Bi4Zn3MgBa2 [C222] (wavelength: 633, thickness: 10) was studied in r²SCAN+rVV10, for the best-conducting or the mean polarisation, where its ħω at interband Im ε = 1 (best-conducting or mean polarization) equals 0.31 eV.